Simulation summary

HSE06 on r²SCAN geometries run on amorphous InGaZnO₄ quenched at 270 K/ps, Zn atom (bonded to 4 O; 3.50 Å from the defect) at interstitial H (charge +1; as a hydroxyl; nearest metals Zn at 2.4 Å, In at 2.6 Å, Ga at 2.6 Å, In at 2.8 Å and In at 2.9 Å) (remark: such values missed their lab check; a learned potential made the glass) finished: nuclear quadrupole coupling constant C_Q of ⁶⁷Zn = -22.1 MHz
LAK on r²SCAN geometries run on amorphous phase of In-Ga-Zn-O with 1:3:2 cation stoichiometry, Zn atom (bonded to 4 O; 2.92 Å from the defect) at interstitial H (charge -1; as a hydroxyl; nearest metals Ga at 2.3 Å, Zn at 2.6 Å, Ga at 2.7 Å, Zn at 2.9 Å and Zn at 3.3 Å) (remark: such values missed their lab check; a learned potential made the glass; metals trap two of the electrons, and in HSE06 such forms are almost never as stable as charge +1) finished: nuclear quadrupole coupling constant C_Q of ⁶⁷Zn = 16.6 MHz
HSE06 on r²SCAN geometries run on amorphous In-Zn oxide (In:Zn = 1:5), Zn atom (bonded to 4 O; 3.28 Å from the defect) at an O vacancy holding two H (charge +2; as one H on metal and a hydroxyl; the missing O was bonded to 1 In and 3 Zn; nearest metals Zn at 1.9 Å, Zn at 2.2 Å, In at 2.3 Å, Zn at 2.8 Å and Zn at 3.1 Å) (remark: such values missed their lab check; a learned potential made the glass; the sign means little, as η is near 1) finished: nuclear quadrupole coupling constant C_Q of ⁶⁷Zn = -27.4 MHz
LAK on r²SCAN geometries run on amorphous indium zinc oxide with an atomic In:Zn ratio of 2:1, Zn atom (bonded to 4 O; 3.78 Å from the defect) at interstitial H (charge +1; as a hydroxyl; nearest metals In at 2.6 Å, In at 2.6 Å, Zn at 2.7 Å, Zn at 2.8 Å and Zn at 3.0 Å) (remark: such values missed their lab check; a learned potential made the glass; includes a lasting rearrangement of the glass; the sign means little, as η is near 1) finished: nuclear quadrupole coupling constant C_Q of ⁶⁷Zn = -15.2 MHz
HSE06 on r²SCAN geometries run on amorphous Ga-Zn oxide (Ga:Zn = 1:2), Zn atom (bonded to 4 O at 1.91 to 2.04 Å), defect-free, quenched sample 1 (remark: such values missed their lab check; a learned potential made the glass) finished: nuclear quadrupole coupling constant C_Q of ⁶⁷Zn = 18.1 MHz
r2SCAN meta-GGA run on amorphous phase of In-Ga-Zn-O with 1:2:1 cation stoichiometry, Zn atom (bonded to 4 O and 1 H; to 4 O without the defect; 2.02 Å from the defect) at an O vacancy holding two H (charge 0; as two H on metals; the missing O was bonded to 1 In, 2 Ga and 1 Zn; nearest metals Zn at 1.9 Å, Ga at 2.0 Å, In at 2.2 Å, Ga at 3.0 Å and Ga at 3.2 Å) (remark: such values missed their lab check; a learned potential made the glass; includes a lasting rearrangement of the glass; the sign means little, as η is near 1) finished: nuclear quadrupole coupling constant C_Q of ⁶⁷Zn = -22.9 MHz, EFG asymmetry parameter η = 1
HSE06 on r²SCAN geometries run on amorphous phase of In-Ga-Zn-O with 1:1:4 cation stoichiometry, Zn atom (bonded to 4 O at 1.90 to 2.09 Å), defect-free, quenched sample 1 (remark: such values missed their lab check; a learned potential made the glass; the sign means little, as η is near 1) finished: nuclear quadrupole coupling constant C_Q of ⁶⁷Zn = -22.9 MHz
LAK on r²SCAN geometries run on amorphous phase of In-Ga-Zn-O with 1:1:2 cation stoichiometry, Zn atom (neighbours O at 1.88, 1.91 and 2.00 Å; H at 1.80 Å; nearest metal In at 3.05 Å; 1.8 Å from the defect) at an O vacancy holding two H (charge +2; as one H on metal and a hydroxyl; the missing O was bonded to 1 In, 1 Ga and 2 Zn; nearest metals In at 2.0 Å, Zn at 2.2 Å, Zn at 2.4 Å, Ga at 2.6 Å and Zn at 3.5 Å) (remark: such values missed their lab check; a learned potential made the glass; includes a lasting rearrangement of the glass) finished: nuclear quadrupole coupling constant C_Q of ⁶⁷Zn = -27.8 MHz, EFG asymmetry parameter η = 0.28